Simulation summary

Crystal & Space group & Case & Theory & Result \\
\hline
YRh2Zn2(100) & P4/mbm & thickness t = 14.4 Å & rev-vdW-DF2 & density of states within about 0.2 eV of the Fermi level 0.420 states/eV per atom \\
chromium phosphide (CrP) & - & (100)-oriented slab, ~9 Å thick & PBEsol+DMFT & largest lasting moment of a d shell in the paramagnet 3.595 μB; largest instantaneous moment of a d shell 3.808 μB \\